DFT results

r²SCAN predicts that CaBi2Sb2O9 (Fmm2, no. 42) has a formation energy of -1.75 eV/atom.
HSE gives CsRb(BF4)2 (R-3m) a computed band gap of 10.09 eV.